Calculated properties

Si vacancy on the Si/W-terminated (110) surface of C11b WSi2, bulk-truncated surface by PBEsol + transition-state theory with r²SCAN vibrations (remark: the same calculation in r2SCAN missed its lab check on pure metals' adatoms; this ideal face wouldn't be stable in equilibrium) -> log10 D_defect (cm²/s) at 300 °C, ⊥ [-110] -8.0